Nb2MoIr (#123) by DFT (r2SCAN) -> EFG Vzz (Ir) -24.5 ×10²¹ V/m², EFG asymmetry parameter η at the Ir site 0.00, Ir quadrupolar coupling magnitude 484 MHz, max. NQR freq. (Ir) 242 MHz
Mg3FePt4 (#123) by DFT (r2SCAN) -> EFG Vzz (Fe) 0.34 ×10²¹ V/m²
Ba3Au2Sn4 (#12) by DFT (r2SCAN) -> EFG Vzz (Au) 27.3 ×10²¹ V/m², EFG asymmetry parameter η at the Au site 0.12, Au quadrupolar coupling magnitude 362 MHz, max. NQR freq. (Au) 181 MHz
Tl3Hg2ZnF9 (#164) by DFT (r2SCAN) -> EFG Vzz (Hg) 0.99 ×10²¹ V/m², EFG asymmetry parameter η at the Hg site 0.00, Hg quadrupolar coupling magnitude 9.27 MHz, max. NQR freq. (Hg) 4.63 MHz